Computed values

1. α-cristobalite SiO2(101) with 4.9 NH2 per nm², etch step (*O)3Si(NH2) + HF(g) → (*O)2SiF(NH2) + *OH (HF breaking the Si-O back bond), 1.63 nm² cell: HSE06-D3(BJ)//r2SCAN+rVV10 (remark: not checked against measurements; the surface is metastable, as it has a lower form) ΔE_ads prior to reaction (< 0 when bound) -0.65 eV, energy of reaction (infinitely separated reactants to product) 0.28 eV, reaction energy ΔE at the best site identified (product minus isolated reactants) -0.43 eV